[r²SCAN] rhombohedral RbBrF2 [R-3m]: E_f = -1.9 eV per atom
[HSE] orthorhombic V11Cr [Cmmm] (remark: doubtful: it includes the strain energy of another functional's geometry): E_f = 0.1 eV per atom
[optB88-vdW] Ca6Pd2Ge [P-62m] (remark: doubtful: it includes the strain energy of another functional's geometry): E_f = -0.6 eV per atom
[optPBE-vdW] tetragonal RuIrO4 [I41md] (remark: doubtful: it includes the strain energy of another functional's geometry): E_f = -1.1 eV per atom
[PET-OMat-S (machine-learned potential)] orthorhombic Mn2Fe2PdPt5Ni6 [Fmm2]: E_f = -0.2 eV per atom
[rev-vdW-DF2] TiMo2NbTe4Se4 [Pm]: E_f = -0.6 eV per atom
[HSE] Y4SiGeS2 [I-4m2] (remark: doubtful: it includes the strain energy of another functional's geometry): E_f = -1.6 eV per atom
[vdW-DF3-opt1] tetragonal CdHg4S2Se3 [I-4m2] (remark: doubtful: it includes the strain energy of another functional's geometry): E_f = -0.3 eV per atom
[r²SCAN+D3(BJ)] monoclinic Hf2ZrTiS8 [Pm], 2D form, 1-layer slab: E_f = -1.7 eV per atom
[HSE] monoclinic MgY2F8 [C2/m]: E_f = -4.1 eV per atom
[GGA-PBEsol] Ca3MgS2O2 [Cmmm]: E_f = -2.2 eV per atom
[DFT-LDA] Nb2W2O11 [R-3m], sheet, 1 layer (remark: doubtful: it includes the strain energy of another functional's geometry): E_f = -2.5 eV per atom
[WC] tetragonal CaFeNiSi2 [I-4m2] (remark: doubtful: it includes the strain energy of another functional's geometry): E_f = -0.6 eV per atom
[r²SCAN] monoclinic InHf3Zr2N4 [Cm]: E_f = -1.0 eV per atom
[GGA-PBEsol] monoclinic La6Ga2BC [Cm]: E_f = -0.2 eV per atom
[r²SCAN] orthorhombic Ca2Co3O5 [Cmmm]: E_f = -1.9 eV per atom
[rSCAN] tetragonal YBiNb2O8 [I-4] (remark: doubtful: it includes the strain energy of another functional's geometry): E_f = -2.8 eV per atom
[SevenNet-l3i5 (machine-learned potential)] trigonal ZrSn2Se6 [P-31m] (remark: doubtful: it includes the strain energy of another functional's geometry): E_f = -0.7 eV per atom
[PET-OMat-S (machine-learned potential)] trigonal Nb4CoNi7 [P-3m1]: E_f = -0.2 eV per atom
[GGA-PBEsol] monoclinic Sn5SSe4 [C2/m]: E_f = -0.4 eV per atom
[DFT-LDA] alpha-cristobalite beryllium difluoride (remark: doubtful: it includes the strain energy of another functional's geometry): E_f = -3.4 eV per atom; vs lab value: BeF2 (quartz type, P3121): formation enthalpy -1026.8 kJ/mol (298 K)
[r²SCAN] monoclinic Ru6CuIr2Co6 [Cm] (remark: not the ground state; doubtful: it includes the strain energy of another functional's geometry): E_f = 0.2 eV per atom
[HSE] BaSr2Mg2In2 [R-3m] (remark: doubtful: it includes the strain energy of another functional's geometry): E_f = -0.3 eV per atom
[HSE] cubic Sn6SiO8 [F-43m]: E_f = -1.5 eV per atom